Simulation summary

SevenNet-0 (machine-learned potential) gives the (11-20) facet of Ga3In2Sb5 in R3m (8.9 Å thick layer) a specific surface energy of 0.32 J/m^2.

PET-OMAD-S (machine-learned potential) gives the (100) surface of marcasite-type RuTe2 in Pnnm (10.7 Å film) a specific surface energy of 1.50 J/m^2.

DFT-PBEsol gives the (100) facet of InGa2P2As in Imm2 (8.1 Å thick layer) (remark: doubtful: it includes the strain energy of another functional's geometry) a specific surface energy of 0.69 J/m^2.

DFT-PBE gives the (110) facet of L10 NiFe (10.5 Å thick layer) (remark: doubtful: it includes the strain energy of another functional's geometry) a specific surface energy of 2.37 J/m^2.

DFT-r2SCAN gives the (10-10) facet of Ni2In3 in P-3m1 (3.8 Å thick layer) (remark: doubtful: it includes the strain energy of another functional's geometry) a specific surface energy of 1.34 J/m^2.

DFT-PBE gives the (100) facet of Ga3P2As in I-4m2 (7.8 Å thick layer) (remark: doubtful: it includes the strain energy of another functional's geometry) a specific surface energy of 0.69 J/m^2.

DFT-PBE predicts that the (100) facet of BiNbTe4 in Pmn21 (3.8 Å thick layer) (remark: doubtful: it includes the strain energy of another functional's geometry) has a specific surface energy of 0.12 J/m^2.

DFT-PBEsol predicts that the (010) facet of BaSb2 in C2/m (5.1 Å thick layer) (remark: doubtful: it includes the strain energy of another functional's geometry) has a specific surface energy of 0.32 J/m^2.

DFT-PBEsol predicts that the (100) facet of Zn2SeTe in Pmn21 (4.1 Å thick layer) has a specific surface energy of 0.27 J/m^2.

DFT-PBE gives the (11-20) facet of CuPt-ordered InGaAs2 in R3m (4.2 Å thick layer) a specific surface energy of 0.36 J/m^2.

DFT-PBEsol predicts that the (100) surface of CsAuO in Cmcm (11.6 Å film) has a specific surface energy of 0.22 J/m^2.

DFT-r2SCAN predicts that the (010) facet of ZrRuSi2 in Pmc21 (7.1 Å thick layer) (remark: doubtful: it includes the strain energy of another functional's geometry) has a specific surface energy of 2.60 J/m^2.

SevenNet-0 (machine-learned potential) gives the (11-20) surface of TaNbC2 in P-6m2 (4.5 Å film) a specific surface energy of 2.38 J/m^2.

DFT-PBE predicts that the (11-20) facet of YLuO3 in P-3m1 (5.4 Å thick layer) has a specific surface energy of 1.54 J/m^2.

DFT (LDA) predicts that the (11-20) facet of InGaSb2 in P3m1 (6.8 Å thick layer) (remark: doubtful: it includes the strain energy of another functional's geometry) has a specific surface energy of 0.52 J/m^2.

When ZrO2 (tetragonal, P42/nmc) is measured, the mean surface energy is 0.9 J/m² (powder, nanostructure, surface enthalpy, nanocrystalline, area from XRD crystallite size, oxide melt solution calorimetry). SevenNet-0 (machine-learned potential) gives the (100) facet of t-zirconia (9.0 Å thick layer) a specific surface energy of 1.24 J/m^2.

PET-MAD-S 1.6+D3(BJ) (machine-learned potential) gives the (100) facet of Cd2SeS in Pmn21 (6.4 Å thick layer) a specific surface energy of 0.56 J/m^2.

PBE+rVV10L predicts that the (010) surface of PtNiGe2 in P21/m (5.4 Å film) (remark: doubtful: it includes the strain energy of another functional's geometry) has a specific surface energy of 1.53 J/m^2.

PET-OMat-S (machine-learned potential) predicts that the (0001) facet of Mn3Pt in P63/mmc (7.9 Å thick layer) has a specific surface energy of 2.18 J/m^2.

WC gives the (11-20) facet of GaAl2P3 in P3m1 (7.7 Å thick layer) (remark: doubtful: it includes the strain energy of another functional's geometry) a specific surface energy of 0.94 J/m^2.

PET-OMat-S (machine-learned potential) gives the (11-20) facet of Be3CdS3Se in R3m (5.4 Å thick layer) a specific surface energy of 0.24 J/m^2.

DFT-r2SCAN predicts that the (110) surface of TiTaSi4 in C2/m (3.4 Å film) (remark: doubtful: it includes the strain energy of another functional's geometry) has a specific surface energy of 2.06 J/m^2.

DFT-PBE gives the (100) surface of YMnAs2 in P4/nmm (5.8 Å film) a specific surface energy of 1.21 J/m^2.

Tersoff (force field) predicts that the (100) facet of CSi2 in Imm2 (6.4 Å thick layer) has a specific surface energy of 1.65 J/m^2.